DFT results

Q: What does PBEsol give for Al on the Si site (Al_Si) in YCuSi (space group P6_3/mmc) (1-in-8 replacement)?
A: The energy of substitution is 1.1 eV.

Task: estimate the PBEsol result for P substituting for S (next to 2 Mo and 1 Ta) in a sheet of TaMoS2Se2 (1 in 12).
Answer: energy of substitution 1.7 eV

Task: estimate the PET-OMAD-S+D3(BJ) (machine-learned potential) result for Rh substituting for Cu (site 2 of 2) in kesterite Cu2ZnSnSe4 (space group I-4) (1 in 10).
Answer: energy of substitution 1.3 eV

Q: What does HSE06 give for Cd substituting for Ag in RhAgTe4 (space group P2/m) (1 in 4) (remark: doubtful: it includes the strain energy of another functional's geometry)?
A: The energy of substitution is -0.3 eV.

Task: estimate the PET-OMAD-S (machine-learned potential) result for Ga substituting for Tl (site 1 of 2) in TlInBr3 (space group R3) (1 in 6).
Answer: energy of substitution 0.8 eV

Q: What does N12 give for Mo at a substitutional site (Mo_Cr) (14-fold site) in delta-chromium metal (1-in-32 replacement) (remark: doubtful: it includes the strain energy of another functional's geometry)?
A: The energy of substitution is 0.4 eV.

Task: estimate the HSE06 result for Ge on the Pd site (Ge_Pd) in VPd3 (space group Pm-3m) (1-in-24 replacement) (remark: doubtful).
Answer: energy of substitution -3.1 eV

Task: estimate the r2SCAN result for Nb on the Ta site (Nb_Ta) in TaAu4 (space group I4/mmm) (1-in-5 replacement).
Answer: energy of substitution -0.2 eV

Q: What does SevenNet-l3i5+D3(BJ) (machine-learned potential) give for Sc substituting for Ba in Ba2MgTeO6 (space group Fm-3m) (1 in 8)?
A: The energy of substitution is 0.9 eV.

Task: estimate the PBEsol result for P on the Ge site (P_Ge) (site 3 of 5) in SnGe5Si8 (space group Imm2) (1-in-10 replacement) (remark: doubtful).
Answer: energy of substitution 0.3 eV

Task: estimate the r2SCAN+D3(BJ)+SOC result for Zn on the Ga site (Zn_Ga) in YAu2Ga2 (space group I4/mmm) (1-in-10 replacement) (remark: doubtful: it includes the strain energy of another functional's geometry).
Answer: energy of substitution 0.2 eV

Q: What does PET-MAD-S 1.6 (machine-learned potential) give for Ta on the Ti site (Ta_Ti) (12-fold site) in Ti6Ga2C (space group P4/mmm) (1-in-24 replacement)?
A: The energy of substitution is 0.3 eV.

Q: What does MACE-MPA-0 (machine-learned potential) give for Cd on the Mg site (Cd_Mg) in MgYAu2 (space group Fm-3m) (1-in-8 replacement)?
A: The energy of substitution is 0.3 eV.

Task: estimate the mBEEF result for Y substituting for Au in Au (space group Fm-3m) (1 in 27) (remark: doubtful).
Answer: energy of substitution -2.6 eV

Task: estimate the LDA result for Al on the Ga site (Al_Ga) in TlGaF6 (space group R-3) (1-in-4 replacement) (remark: doubtful: it includes the strain energy of another functional's geometry).
Answer: energy of substitution -3.8 eV

Q: What does LDA give for Lu substituting for Ru in B2 RuAl (space group Pm-3m) (1 in 16) (remark: doubtful: it includes the strain energy of another functional's geometry)?
A: The energy of substitution is 0.9 eV.

Task: estimate the HSE06 result for F on the O site (F_O) (site 1 of 3) in ruthenium oxide (space group C2/m) (1-in-24 replacement).
Answer: energy of substitution -0.9 eV

Task: estimate the r2SCAN result for Ga substituting for In in Zr2AgIn (space group I4/mmm) (1 in 8).
Answer: energy of substitution -0.3 eV

Q: What does PBEsol give for Nb on the Si site (Nb_Si) in C40 chromium disilicide (1-in-18 replacement)?
A: The energy of substitution is 2.4 eV.

Task: estimate the WC result for Sn on the Bi site (Sn_Bi) in YTl2BiS4 (space group P2/m) (1-in-4 replacement) (remark: doubtful: it includes the strain energy of another functional's geometry).
Answer: energy of substitution 0.3 eV

Q: What does vdW-DF-C09 give for Li on the Ti site (Li_Ti) in titanium trisulfide (space group P2_1/m) (1-in-8 replacement) (remark: doubtful: it includes the strain energy of another functional's geometry)?
A: The energy of substitution is 4.1 eV.

Task: estimate the r2SCAN result for Au on the Ru site (Au_Ru) in Nb6RuIn (space group Pm-3) (1-in-4 replacement).
Answer: energy of substitution 0.5 eV

Q: What does r2SCAN give for Rb substituting for Ba in BaSr2SnN (space group P2/m) (1 in 6) (remark: doubtful: it includes the strain energy of another functional's geometry)?
A: The energy of substitution is 2.2 eV.

Task: estimate the BLYP result for Ca on the Hf site (Ca_Hf) (4-fold site) in Hf3Ge2 (space group P4/mbm) (1-in-18 replacement) (remark: doubtful: it includes the strain energy of another functional's geometry).
Answer: energy of substitution 1.0 eV